Formula, Space group, System, Functional, Remark, Result
cubic ZnIrHfMg, "F-43m, cubic", on the lattice of MgTiIrZn, r2SCAN, -, "density of states within about 0.2 eV of the Fermi level 0.491 states/eV per atom; mean Fermi velocity 5.240 10⁵ m/s; Drude plasma energy (mean over directions) 4.976 eV; resistivity times mean free path, ρλ (mean over directions) 10.84 10⁻¹⁶ Ω m²"
rhombohedral AlTi3Zr2, "R-3m, rhombohedral", -, BEEF-vdW, -, density of states within about 0.2 eV of the Fermi level 1.742 states/eV per atom
cubic InCuPt2, "Fm-3m, cubic", -, r2SCAN+D3(BJ)-ATM, -, density of states within about 0.2 eV of the Fermi level 0.417 states/eV per atom; mean Fermi velocity 7.855 10⁵ m/s
monoclinic MnPtTe4, "P2/m, monoclinic", -, PBEsol, not the ground state, density of states within about 0.2 eV of the Fermi level 0.447 states/eV per atom; spin polarisation near the Fermi level 22.15 %; largest spin moment on one atom 3.335 μB
tetragonal Si5C, "I-4m2, tetragonal", "+2.25% biaxial strain in the (001) plane, other dimensions held", OFR2, -, "density of states within about 0.2 eV of the Fermi level 0.032 states/eV per atom; energy relative to the unstrained cell 12.52 meV/atom; mean in-plane stress, positive in tension 5.424 GPa"
rhombohedral HgGeSb2, "R-3m, rhombohedral", on the lattice of InGeSb2, r2SCAN, -, density of states within about 0.2 eV of the Fermi level 0.518 states/eV per atom; mean Fermi velocity 9.716 10⁵ m/s
1T-platinum ditelluride, -, -, LDA (VWN), -, density of states within about 0.2 eV of the Fermi level 0.468 states/eV per atom
MgIrSb, F-43m, -, mBEEF, -, density of states within about 0.2 eV of the Fermi level 0.561 states/eV per atom; mean Fermi velocity 7.241 10⁵ m/s
tetragonal Ga3CuBa, "I4mm, tetragonal", on the lattice of BaCuSn3, optPBE-vdW, -, density of states within about 0.2 eV of the Fermi level 0.584 states/eV per atom
hexagonal AuSe2, "P6_3/mmc, hexagonal", -, PBEsol, -, "density of states within about 0.2 eV of the Fermi level 0.564 states/eV per atom; Drude plasma energy (mean over directions) 4.325 eV; Drude plasma energy (in the basal plane) 3.401 eV; Drude plasma energy (along c) 5.745 eV; resistivity times mean free path, ρλ (mean over directions) 14.88 10⁻¹⁶ Ω m²; resistivity times mean free path, ρλ (in the basal plane) 24.15 10⁻¹⁶ Ω m²"
RuCoNiAl3, P4mm, +2% biaxial strain in the (001) plane, HSE06, -, "density of states within about 0.2 eV of the Fermi level 0.198 states/eV per atom; energy relative to the unstrained cell 11.55 meV/atom; mean in-plane stress, positive in tension 7.553 GPa"
orthorhombic Pd3PtTi2, "Pmm2, orthorhombic", -, optB88-vdW, doubtful: it relaxed to a cell whose proportions differ from the given one's by over 8%, density of states within about 0.2 eV of the Fermi level 0.574 states/eV per atom
L21 GaCu2Sc, -, -, r2SCAN, -, "density of states within about 0.2 eV of the Fermi level 0.317 states/eV per atom; mean Fermi velocity 6.461 10⁵ m/s; Drude plasma energy (mean over directions) 5.097 eV; resistivity times mean free path, ρλ (mean over directions) 13.02 10⁻¹⁶ Ω m²"
tetragonal Zn2MgMo, "P4/mmm, tetragonal", on the lattice of MoAgZn2, mBEEF, -, density of states within about 0.2 eV of the Fermi level 0.457 states/eV per atom; mean Fermi velocity 5.650 10⁵ m/s
RhPt2Zn, Cmmm, -1.5% biaxial strain in the (001) plane, WC, -, density of states within about 0.2 eV of the Fermi level 0.789 states/eV per atom; mean Fermi velocity 4.940 10⁵ m/s
tetragonal niobium(II) oxide, "P4/nmm, tetragonal", -, HSE06, -, density of states within about 0.2 eV of the Fermi level 0.539 states/eV per atom; mean Fermi velocity 4.192 10⁵ m/s
orthorhombic Cu3SeF2, "Immm, orthorhombic", on the lattice of Ag3SeF2, r2SCAN, -, density of states within about 0.2 eV of the Fermi level 0.268 states/eV per atom
orthorhombic AuSi, "Pnma, orthorhombic", on the lattice of AuAl, TPSS, -, density of states within about 0.2 eV of the Fermi level 0.371 states/eV per atom
K6Hg3O, C2/m, at 1 GPa, optPBE-vdW, -, density of states within about 0.2 eV of the Fermi level 0.587 states/eV per atom
MgSnCu4, F-43m, -, MS-B86bl, -, density of states within about 0.2 eV of the Fermi level 0.145 states/eV per atom
tetragonal Pd2RhSc, "P4/mmm, tetragonal", -, MS-B86bl, -, density of states within about 0.2 eV of the Fermi level 0.987 states/eV per atom; mean Fermi velocity 3.498 10⁵ m/s
tetragonal CdAg, "P4/mmm, tetragonal", -, LDA (VWN), -, "density of states within about 0.2 eV of the Fermi level 0.263 states/eV per atom; mean Fermi velocity 14.91 10⁵ m/s; Drude plasma energy (mean over directions) 9.074 eV; Drude plasma energy (in the basal plane) 9.043 eV; Drude plasma energy (along c) 9.136 eV; resistivity times mean free path, ρλ (mean over directions) 8.890 10⁻¹⁶ Ω m²"
β-elemental tin, -, +2.4% biaxial strain in the (100) plane, MS1, -, "density of states within about 0.2 eV of the Fermi level 0.459 states/eV per atom; mean Fermi velocity 13.24 10⁵ m/s; energy relative to the unstrained cell -2.065 meV/atom; mean in-plane stress, positive in tension 0.397 GPa"
tetragonal AuPd2Sc3, "P4/mmm, tetragonal", -, LDA, -, density of states within about 0.2 eV of the Fermi level 0.743 states/eV per atom